Calculated properties

Y7Ta9O33 (space group Cm)
functional: HSE06
mean atomic volume: 13.0 Å^3/atom

MgCrN2 (space group R-3m)
functional: r²SCAN
mean atomic volume: 9.2 Å^3/atom